First-principles data

DFT (PBEsol) gives tetragonal manganese distannide (P4/mmm) (remark: not the ground state) a density of states within about 0.2 eV of the Fermi energy of 0.706 states/eV per atom, a Fermi-surface average of vF of 4.970 10⁵ m/s, a spin polarization near the Fermi level of -9.42 % and a max. atomic spin moment ms of 2.979 μ_B. In experiments on MnSn2 (tetragonal, I4/mcm), the ordered moment is 2.33 μB (for Mn, 4.2 K).
HSE06 hybrid DFT gives TiRuRh2 (P4/mmm) (on the lattice of TiRuNi2) a density of states within about 0.2 eV of the Fermi energy of 0.671 states/eV per atom and a Fermi-surface average of vF of 5.577 10⁵ m/s.
r2SCAN meta-GGA predicts that tetragonal PdTi5 (P4/mmm) has a density of states within about 0.2 eV of the Fermi energy of 1.150 states/eV per atom, a GH of 47.70 GPa, a Hill Young's modulus EH of 127.2 GPa, a C11 of 211.9 GPa, a C12 of 56.79 GPa and a C13 of 113.7 GPa.
DFT-LDA predicts that Ag2CuGeS4 (I-4) has a density of states within about 0.2 eV of the Fermi energy of 0.655 states/eV per atom.
BEEF-vdW gives orthorhombic Sn2Zn2Mg4CaSr (Amm2) a density of states within about 0.2 eV of the Fermi energy of 0.409 states/eV per atom.
HSE06 hybrid DFT gives tetragonal AgNb8 (I4/mmm) a density of states within about 0.2 eV of the Fermi energy of 0.765 states/eV per atom.
optB88-vdW gives rock-salt gallium monotelluride (+1.5% biaxial strain in the (001) plane) a density of states within about 0.2 eV of the Fermi energy of 0.466 states/eV per atom, a Fermi-surface average of vF of 9.824 10⁵ m/s, an energy relative to the unstrained structure of 2.602 meV/atom and an average in-plane stress (tensile positive) of 1.174 GPa.
DFT (PBEsol) gives hexagonal SnCoMg2 (P63/mmc) a density of states within about 0.2 eV of the Fermi energy of 0.571 states/eV per atom, a GH of 44.80 GPa, a Hill Young's modulus EH of 113.2 GPa, a C11 of 161.8 GPa, a C12 of 85.50 GPa and a C13 of 36.46 GPa.
r²SCAN+D3(BJ)+SOC gives LuIr (P63/mmc) (-1.2% uniaxial strain along [0001]) a density of states within about 0.2 eV of the Fermi energy of 0.733 states/eV per atom, a Fermi-surface average of vF of 4.262 10⁵ m/s, an energy relative to the unstrained structure of 1.429 meV/atom and a σ_uniaxial (tensile > 0) of -1.630 GPa.
HSE06 hybrid DFT predicts that trigonal Y6O (P-31m) has a density of states within about 0.2 eV of the Fermi energy of 1.154 states/eV per atom.
optB88-vdW gives rhombohedral Au2Mo3V3 (R32) (remark: doubtful) a density of states within about 0.2 eV of the Fermi energy of 1.211 states/eV per atom.
HSE06 hybrid DFT gives trigonal Sn2Li2CaSr (P-3m1) a density of states within about 0.2 eV of the Fermi energy of 0.453 states/eV per atom, a GH of 23.73 GPa, a Hill Young's modulus EH of 56.94 GPa, a Voigt-Reuss-Hill Poisson ratio ν_VRH of 0.200, a longitudinal acoustic velocity (polycrystalline average) of 4.045 km/s and a vt (polycrystal) of 2.478 km/s.
DFT-LDA predicts that hexagonal PdRh (P-6m2) (on the lattice of PtPd) has a density of states within about 0.2 eV of the Fermi energy of 2.212 states/eV per atom, a Fermi-surface average of vF of 2.493 10⁵ m/s and a max. atomic spin moment ms of 0.000 μ_B.
r2SCAN meta-GGA predicts that tetragonal RhNb2Si2 (P4/mbm) has a density of states within about 0.2 eV of the Fermi energy of 0.589 states/eV per atom.
DFT (PBEsol) predicts that hexagonal Zn4SrBa (P6/mmm) has a density of states within about 0.2 eV of the Fermi energy of 0.787 states/eV per atom, a GH of 9.93 GPa, a Hill Young's modulus EH of 27.33 GPa, a C11 of 63.79 GPa, a C12 of 32.71 GPa and a C13 of 27.44 GPa.
LAK gives hexagonal Ga3AuSc3Si2 (P-62m) a density of states within about 0.2 eV of the Fermi energy of 0.499 states/eV per atom.
DFT (PBEsol) predicts that hexagonal PdSrSb (P-6m2) (+1% uniaxial strain along [1-100]) has a density of states within about 0.2 eV of the Fermi energy of 0.511 states/eV per atom, a Fermi-surface average of vF of 5.836 10⁵ m/s, an energy relative to the unstrained structure of 0.755 meV/atom and a σ_uniaxial (tensile > 0) of 0.932 GPa.
vdW-DF2 gives rhombohedral NiIr4Si2 (R-3m) a density of states within about 0.2 eV of the Fermi energy of 0.583 states/eV per atom.
HSE06 hybrid DFT predicts that tetragonal AlInSc2C (P4/mmm) has a density of states within about 0.2 eV of the Fermi energy of 0.113 states/eV per atom.
HSE06 hybrid DFT predicts that trigonal Ga3NAs2 (P3m1) has a density of states within about 0.2 eV of the Fermi energy of 0.062 states/eV per atom.
r2SCAN meta-GGA gives rhombohedral AlGaAu3Sb5 (R3m) (on the lattice of In3GaAlSb5) a density of states within about 0.2 eV of the Fermi energy of 0.580 states/eV per atom.
DFT-LDA gives rhombohedral titanium(I) fluoride (R-3m) (at 1.5 GPa) a density of states within about 0.2 eV of the Fermi energy of 0.333 states/eV per atom and a Fermi-surface average of vF of 1.671 10⁵ m/s.
DFT (PBEsol) gives Ti6Ga2C (P4/mmm) a density of states within about 0.2 eV of the Fermi energy of 1.014 states/eV per atom, a GH of 81.61 GPa, a Hill Young's modulus EH of 205.5 GPa, a C11 of 269.7 GPa, a C12 of 81.15 GPa and a C13 of 96.77 GPa.
MS1 gives cubic Cu4AgTa (F-43m) a density of states within about 0.2 eV of the Fermi energy of 0.217 states/eV per atom.
GAM predicts that IrPd2NiGe2 (P-4m2) has a density of states within about 0.2 eV of the Fermi energy of 0.438 states/eV per atom.
MS-B86bl gives rhombohedral ZnHf2N (R-3m) a density of states within about 0.2 eV of the Fermi energy of 0.393 states/eV per atom and a Fermi-surface average of vF of 4.578 10⁵ m/s.
DFT-LDA predicts that cubic AlPdRuMn (F-43m) (remark: not the ground state) has a density of states within about 0.2 eV of the Fermi energy of 0.598 states/eV per atom, a Fermi-surface average of vF of 1.779 10⁵ m/s, a spin polarization near the Fermi level of 78.55 % and a max. atomic spin moment ms of 3.399 μ_B.
HSE06 hybrid DFT gives tetragonal SnAl7Ba2 (P-4m2) (on the lattice of Ba2Al7Ge) a density of states within about 0.2 eV of the Fermi energy of 0.199 states/eV per atom.
r2SCAN meta-GGA gives Mo3Nb (Cmcm) (on the lattice of Ta3Nb) a density of states within about 0.2 eV of the Fermi energy of 0.485 states/eV per atom.
AM05 gives CdAl2Te4 (I422) a density of states within about 0.2 eV of the Fermi energy of 0.222 states/eV per atom.
DFT-LDA gives tetragonal SnFe6Si (P4/mmm) a density of states within about 0.2 eV of the Fermi energy of 0.925 states/eV per atom, a spin polarization near the Fermi level of -18.72 % and a max. atomic spin moment ms of 2.549 μ_B.
TPSS predicts that CrB-type scandium monosilicide has a density of states within about 0.2 eV of the Fermi energy of 0.522 states/eV per atom and a Fermi-surface average of vF of 4.319 10⁵ m/s.